| formula | theory | result |
|---|---|---|
| Cc Cu2SnS3(010) on P63/mmc BN(0001) | r2SCAN+rVV10 with HSE06 band edges | valence band lineup (Cu2SnS3 measured from BN) 1.18 eV; conduction band lineup (Cu2SnS3 measured from BN) -3.73 eV |
| cubic CsPbBr3(100)/SrTiN2(001) junction | r2SCAN+rVV10 with HSE06 band edges | valence band lineup (CsPbBr3 measured from SrTiN2) 0.526 eV; conduction band lineup (CsPbBr3 measured from SrTiN2) -0.368 eV |